Computed values

compound, system, method, remark, result
Li₂O(111) [Fm3̄m] on 4H SiC(112̄0), -, r2SCAN+rVV10, -, work of separation 1.66 J/m²; shortest interatomic distance across the interface 1.66 Å; interfacial dipole shift -2.75 eV
C_Ge substitutional impurity at the NiGe(212)∥Ge(001) interface, 1.55×10¹⁴ per cm², DFT-r2SCAN, another sort of site lies lower; the Fermi level reaches a band edge; a lone dopant may differ; an idealized interface; this method failed its lab check, change in n-type Schottky barrier height (doped − undoped) 0.01 eV